First-principles data

formula, space group, case, functional, result
monoclinic Ti6CN5, No. 12, -, r2SCAN, E_surf for the lowest-energy termination of the most easily formed face in the N-rich limit 1.57 J/m^2; work function of the most stable termination of the lowest-energy surface in the N-rich limit 2.92 eV
hexagonal Zr4AsN3, No. 194, rich: N, r2SCAN, E_surf for the lowest-energy termination of the most easily formed face in the N-rich limit 1.30 J/m^2